Computed values

ordered CdTe0.2S0.8(001) slab (I-4m2, no. 119) | DFT (r2SCAN) | surface energy σ 0.48 J/m2
Zn2WO4 (Imm2), (100) surface | DFT (r2SCAN) | surface energy σ 0.89 J/m2